First-principles data

amorphous In-Zn oxide (In:Zn = 1:2), O atom (bonded to 1 In and 3 Zn; 2.59 Å from the defect) at interstitial H (charge +1; as a hydroxyl; nearest metals Zn at 2.5 Å, Zn at 2.6 Å, In at 2.6 Å, In at 2.6 Å and Zn at 2.8 Å) | HSE06 on r²SCAN geometries (remark: such values missed their lab check; a learned potential made the glass) | NQCC C_Q for ¹⁷O 2.20 MHz
gas-phase dissociative electron attachment e⁻ + MoO2MeCl → MoO2Cl⁻ + CH3 | r²SCAN-D4//ωB97X-D3(BJ) (remark: not checked against measurements; a ground state's spin is unsure) | thermochemical threshold at 0 K 0.58 eV
bare Mo(110), MoO2Br2 adsorbed, 1.12 nm² cell | r²SCAN+rVV10 (remark: the adsorbed molecule has a nearly broken bond) | shortest Mo(molecule)–Mo(surface) distance 2.29 Å | shortest oxygen–molybdenum distance, from the molecule to the surface 2.05 Å | shortest bromine–molybdenum distance, from the molecule to the surface 2.72 Å | percentage elongation of the most stretched Mo-O bond of the adsorbate 23 % | adsorbate net charge from Bader analysis -2.35 e
SiF₃I(ads) → SiF₂I(ads) + F(ads) on Si-terminated RhSi(011) (MnP type, axes b < a < c) | r²SCAN+rVV10//rev-vdW-DF2 (remark: not checked against measurements) | reaction energy E_rxn, non-interacting separate adsorbates -1.36 eV
a Si dangling bond (backed by three Si) near the interface of Si2N2O on Si(001), 1.0 Å into the Si from interface 2 | HSE06 (remark: one site in one model; this method failed its lab check) | defect effective U parameter centered on charge state 0 0.95 eV
InGaZnO₄ in the amorphous state, O atom (neighbours Ga at 1.82 Å (which has 4 O), Ga at 1.84 Å (4 O), Ga at 2.01 Å (5 O); 2.35 Å from the defect) at interstitial H (charge -1; as H on metal; nearest metals In at 1.7 Å, Ga at 1.9 Å, Ga at 2.9 Å, In at 3.4 Å and In at 3.5 Å) | r²SCAN ΔSCF (remark: not checked against measurements; a learned potential made the glass; usually not the lowest form at this charge; without the cell's charged background, about 0.2 eV higher per unit of positive charge) | O 1s XPS binding energy shift vs. the mean over O atoms in the defect-free film -0.19 eV
a-Al₂O₃ with a surface OH coverage of 7.2 per nm², reaction [C6H13S]* + MoCl5 → Cl* + [C6H13S]MoCl4 at a full inhibitor layer of hexanethiol (bound by HexSH + OH* → C6H13S* + H2O; 4.5 per nm²), less one molecule per cell,, 1.11 nm² of surface per supercell | optB88-vdW//r²SCAN+rVV10 (remark: not checked against measurements; one patch of a glass that a learned potential made; the separated products may be too high; the slab has a lower form) | net reaction energy with reactants and products at infinite separation 0.23 eV
scission of the Si-N bond of Si(NH₂)₂F-NHSiH₃ (a Si3N4 model cluster) by OH⁻ in aqueous solution, 1 M etchant, 3 more waters treated explicitly, associative channel | ωB97M-V/C-PCM//B3LYP-D4 (remark: this method missed its lab check; the change with temperature is unreliable; ωB97M-V's Si-N barriers are far below those from measured etch rates) | common logarithm of the transition-state theory (TST) rate per bond per second in 1 molar etchant at 80 °C 3.8
non-crystalline In-Ga oxide of metal composition In:Ga = 3:1, In atom (neighbours O at 2.12, 2.13, 2.27 and 2.34 Å; H at 1.69 Å; nearest metal In at 3.23 Å; 1.69 Å from the defect) at interstitial H (charge -1; as H on metal; nearest metals In at 1.7 Å, Ga at 2.3 Å, In at 3.0 Å, Ga at 3.2 Å and Ga at 3.2 Å) | r2SCAN (remark: such values missed their lab check, which had only other elements; a learned potential made the glass; the structure isn't a minimum in HSE06; usually not the lowest form at this charge; includes a lasting rearrangement of the glass) | nuclear quadrupole interaction constant C_Q(¹¹⁵In) -534 MHz | quadrupolar asymmetry parameter η_Q 0.36
gas-phase reaction MgCp2(OH2) → MgCp2 + H2O | CCSD(T)//PBE0-D3(BJ) (remark: not checked against measurements) | bond strength as the dissociation enthalpy at T = 298 K 21.6 kJ mol⁻¹
gas-phase dissociative ionization e⁻ + Si(iPr)Cl2 → Si(iPr)Cl + Cl⁺ + 2 e⁻ | B2GP-PLYP-D3(BJ)//ωB97X-D3(BJ) (remark: not checked against measurements) | thermochemical threshold at 0 K 16.31 eV
NiAl(110), Al/Ni-terminated: cyclo[CCHCHCHCH]* → cyclo[CCCHCHCH]* + H* | optB88-vdW//rev-vdW-DF2 (remark: not checked against measurements) | reaction energy E_rxn, non-interacting separate adsorbates 0.15 eV
Si₂CN₄ (space group Aea2), Sb_Si defect | HSE06 (remark: this charge state isn't settled) | shortest Sb–N bond length, q = +1 1.93 Å | antimony displacement from the lattice site in the +1 charge state 0.18 Å | shortest Sb–N bond length, q = 0 2.01 Å | antimony displacement from the lattice site in the 0 charge state 0.49 Å | shortest Sb–N bond length, q = -1 2.07 Å | antimony displacement from the lattice site in the -1 charge state 0.67 Å
the gas-phase silylation SiH(CH3)3 + SiH4 → CH3SiH(CH3)SiH3 + CH4 | ωB97X-D3(BJ) | first reactant's reacting Si–C bond length 1.87 Å | Si–C Mayer bond order in the first reactant (reacting bond) 1.11 | first reactant's Hirshfeld charge on silicon 0.36 e | H–Si bond length (reacting bond, second reactant) 1.48 Å | MBO(H–Si) for the reacting bond in the second reactant 0.96
CH₃C(CH)CH₂* dissociation to CH₂C(CH)CH₂* + H* at the (10-15) surface of ruthenium | harmonic transition-state theory on rev-vdW-DF2 (remark: this method missed its lab check on barriers) | lg(k_fwd/s⁻¹) at 200 °C 13.0 | lg(k_fwd/s⁻¹) at 300 °C 13.1 | lg(k_fwd/s⁻¹) at 400 °C 13.0 | log10 of the site-normalized backward rate constant in s⁻¹ at unit coverages, 300 °C 6.6
bare Ru(0001) versus β-Si3N4(0001) with 6.0 OH and 6.0 NH per nm², initial uptake of tricarbonyl(trimethylenemethane)ruthenium after the inhibitor acetylacetone (enol) (100 Pa; a full layer wherever it stays), precursor at 10 Pa | transition-state theory on r²SCAN+rVV10 (no better than guessing on published processes) (remark: this method missed its lab check on sticking probabilities; first steps on ideal surfaces, not a film's selectivity; the limits are for a further step that takes 1 s or no time; the slab has a lower form; this approach missed its lab check on selectivity; uptake on Ru(0001) is rough; uptake on hydroxylated Si3N4 may be too low) | lower bound on log₁₀(r_Ru(0001)/r_Si₃N₄) for hydroxylated Si₃N₄ at 350 °C 4.6 | upper limit of log10 of the uptake rate on Ru(0001) over that on hydroxylated Si₃N₄ at 350 °C 7.0